Calculated properties

Task: estimate the optPBE-vdW result for Ag(Si) in Ni2O4Si spinel (substitution level 1/4).
Answer: total spin moment per cell 13 Bohr magnetons and max. atomic spin moment ms 1.503 Bohr magnetons